Computed values

Co2Hf2N5Nb (#164) by r2SCAN -> volume per atom 12.7 Å3/atom